Calculations on VTi2SiC4 (P3m1, trigonal) with PBEsol yield a volume per atom of 11.8 Å3/atom.